First-principles data

[DFT-PBEsol] CrRh2 in Immm, constrained to the MoRh2 lattice (remark: without LO-TO splitting): highest zone-center phonon frequency = 190 cm-1
[r2SCAN+D3(BJ)] thionyl dichloride in P2_1/m (remark: without LO-TO splitting): highest zone-center phonon frequency = 1246 cm-1
[hybrid DFT (HSE06)] Rh2NiCu4 in I4/mmm (remark: doubtful: the cell isn't fully relaxed; without LO-TO splitting): highest zone-center phonon frequency = 290 cm-1
[DFT-PBEsol] tetragonal ZrOS in P4/nmm (remark: without LO-TO splitting): highest zone-center phonon frequency = 567 cm-1
[PET-OMat-S (machine-learned potential)] Ca2Au3Ga in Pmm2 (remark: without LO-TO splitting): highest zone-center phonon frequency = 192 cm-1
[DFT (r2SCAN)] ThTlInF6 in P-6, +1.5% (0001) biaxial strain (remark: without LO-TO splitting): highest zone-center phonon frequency = 435 cm-1
[DFT-PBEsol] NaSrAlF6 in P312 (remark: doubtful: two programs disagree under PBEsol; without LO-TO splitting): highest zone-center phonon frequency = 549 cm-1
[MACE-MPA-0 (machine-learned potential)] Nb3MoRu2 in P4/mmm (remark: without LO-TO splitting): highest zone-center phonon frequency = 223 cm-1